Computed values

Calculations on a metal with a share of the trapped electrons at interstitial H (charge -1; with two electrons trapped on metals) in amorphous InGaZnO4 of low density (5.53 g/cm³) with HSE06 ΔSCF on r²SCAN geometries (remark: not checked against measurements; a learned potential made the glass; without the cell's charged background, about 0.2 eV higher per unit of positive charge; some sites may ionize in a larger cell; most sites include a lasting rearrangement of the glass; most sites are probably less stable than at charge +1) yield a Ga 2p BE shift vs. the defect-free film's Ga mean (average of 7 Ga sites) of -0.31 eV, a minimum Ga 2p core-level shift (CLS) across 7 Ga sites, referenced to the mean Ga binding energy in the defect-free film of -0.83 eV and a Ga 2p core-level binding energy shift relative to the Ga average in the defect-free film (maximum over 7 sites where the atom is Ga) of 0.33 eV. With HSE06 ΔSCF on r²SCAN geometries, we obtain for a Ga atom (neighbours O at 1.89, 1.90, 2.02 and 2.02 Å; H at 1.68 Å; nearest metal Zn at 2.72 Å; 1.68 Å from the defect) at interstitial H (charge -1; as H on metal; nearest metals Ga at 1.7 Å, Zn at 2.0 Å, Zn at 2.4 Å, Zn at 2.8 Å and Zn at 3.2 Å) in amorphous In-Ga-Zn oxide (In:Ga:Zn = 2:1:3) (remark: not checked against measurements; a learned potential made the glass; usually not the lowest form at this charge; without the cell's charged background, about 0.2 eV higher per unit of positive charge) a Ga 2p core-level binding energy shift relative to the Ga average in the defect-free film of -0.45 eV.